Calculated properties

Al(acac)I adsorbed on Al-terminated NiAl(100), acac: acetylacetonate
functional: rev-vdW-DF2
adsorbate Al–I bond length: 2.51 Å